First-principles data

1T'-TaTe2 in C2/m; r²SCAN+rVV10; net magnetic moment μ 0.00 μ_B/atom
Ag5Cd5La2 in Pmmm, No. 47; r²SCAN with the coupling to phonons; electronic heat capacity coefficient calculated with r2SCAN, after any correction for spin-orbit interaction 22.93 mJ/(mol K²)
GaInTe in Imma, No. 74; hybrid DFT (HSE06); net magnetic moment μ 0.00 μ_B/atom
AsMnNi in Pnma, No. 62; DFT (r2SCAN); heat of formation -0.40 eV per atom